With r²SCAN+rVV10, we obtain for Sn2Ge2Se3Te (space group Pm) a lattice parameter a of 9.302 Å, a unit-cell parameter b of 4.030 Å and a unit-cell parameter c of 11.40 Å. Calculations on a (110) film of Ta3In (about 7 Å thick, with Pb for the outermost In) with LDA yield an electronic density of states near the Fermi level (within about 0.2 eV) of 0.873 states/eV per atom. Calculations on PtCo3Rh2Al6 (space group Amm2) with HISS yield a calculated band-gap energy of 0.00 eV. Calculations on the point defect V_Y[0] (site 1 of 2) in La3Y2LuO9 (space group P3m1) (30-atom simulation cell, with respect to the elemental phases) with HSE06 (remark: doubtful: it includes the strain energy of another functional's geometry) yield a defect formation enthalpy ΔHf of 13.15 eV. With HSE06, we obtain for L12 ScRh3(3 1 1) surface (5.8 Å thick layer) a vacuum work function of 3.96 eV. Calculations on the (110) surface of Zr5TiZn4 (space group P4/mmm) (9.2 Å film) with PBEsol yield a specific surface energy of 1.79 J m-2. Calculations on the point defect V_Zn[0] in Mg2CdZn2O5 (space group C2) (30-atom supercell) with revPBE0 yield a calculated width of the largest electronic gap close to EF of 2.097 eV, a calculated HOMO-LUMO gap of 0.862 eV, a total spin moment ms of the cell of 2 μB and a maximum site-projected spin moment of 0.651 μB. Calculations on a vanadium-for-copper substitution in orthorhombic copper germanium selenide (space group Imm2) (site fraction 1/10) with PBEsol (remark: doubtful: it relaxed to a cell whose proportions differ from the given one's by over 8%) yield an electronic density of states near the Fermi level (within about 0.4 eV) of 0.245 states/eV per atom, a spin polarisation of the electronic states near the Fermi level of 5.40 %, a total spin moment ms of the cell of 2.025 μB and a maximum site-projected spin moment of 1.707 μB. Calculations on tungsten diarsenide(0 1 0) surface (space group C2/m) (9.9 Å thick layer) with r2SCAN yield a vacuum work function of 4.84 eV. With LDA, we obtain for BeHg3Te2S2 (space group Amm2) a V/N of 25.7 A^3/atom. With r²SCAN+rVV10, we obtain for GaVO4 (space group Cmcm) a directionally averaged hole effective mass (harmonic mean) of 1.742 m0. Calculations on the point defect V_P[0] in ThP2S6 (space group P4_2/m) (36-atom supercell) with r²SCAN+D3(BJ)-ATM (remark: doubtful) yield a calculated width of the largest electronic gap close to EF of 1.209 eV. With HISS, we obtain for the (10-10) surface of La3RhNi2Sn3 (space group P-62m) (19.2 Å film) an electronic density of states near the Fermi level (within about 0.2 eV) of 0.285 states/eV per atom. Calculations on the point defect Br_O (2-fold site) in monoclinic zinc molybdenum oxide (site fraction 1/16) with r2SCAN (remark: doubtful: it relaxed to a cell whose proportions differ from the given one's by over 8%) yield a substitution energy E_sub of 2.88 eV. With r²SCAN+SOC, we obtain for Rh3In (space group I4/mmm) an electronic density of states near the Fermi level (within about 0.4 eV) of 0.965 states/eV per atom. Calculations on Hf2Pt3S7Se3 (space group Cm) with PET-OMat-S+D3(BJ) (machine-learned potential) yield a formation energy of -0.83 eV/atom. With r2SCAN, we obtain for the point defect Ag_Ru (next to 6 Co and 6 Ru) in RuCo (space group R-3m) (25% Ag substitution) an electronic density of states near the Fermi level (within about 0.4 eV) of 0.965 states/eV per atom, a spin polarisation of the electronic states near the Fermi level of -29.22 %, a total spin moment ms of the cell of 9.105 μB and a maximum site-projected spin moment of 2.056 μB. With r2SCAN, we obtain for the point defect V_O[0] (next to 2 Fe) in barium iron tantalate (space group P4/mmm) (30-atom supercell) (remark: not the ground state) an average displacement of first-nearest-neighbor atoms away from the defect site of 0.106 Å and a maximum atomic displacement in the host lattice of 0.148 Å. With SevenNet-l3i5 (machine-learned potential), we obtain for a neutral S vacancy (site 1 of 5) in W3MoS5Te3 (space group P3m1) (36-atom cell, from the pure elements) (remark: doubtful: it includes the strain energy of another functional's geometry) a defect formation enthalpy ΔHf of 3.07 eV. Calculations on the point defect Au_Cu (site 4 of 4) in Cu11Al (space group P-62m) (site fraction 1/33) with LDA (remark: doubtful: it includes the strain energy of another functional's geometry) yield a substitution energy E_sub of 0.06 eV. With PBEsol, we obtain for the point defect Sb_Ge in CdIn2GeAs4 (space group I-42m) (site fraction 1/4) a calculated HOMO-LUMO gap of 0.000 eV. Calculations on the point defect Zr_U in UReB3 (space group P6_3/mmc) (site fraction 1/6) with PBEsol yield an electronic density of states near the Fermi level (within about 0.4 eV) of 0.558 states/eV per atom. With WC, we obtain for BaHfSe3(1 1 0) surface (space group Cmcm) (10.0 Å thick layer) (remark: doubtful: it includes the strain energy of another functional's geometry) a specific surface energy of 0.34 J m-2. Calculations on CdHg4Se3Te2 (space group Imm2) with Stillinger-Weber (force field) (remark: without LO-TO splitting) yield a maximum zone-center phonon frequency (no LO-TO splitting) of 232 cm⁻¹.